DFT-HSE06 predicts that CsAu3Tl2P2 (R-3m) has a computed band gap of 1.06 eV.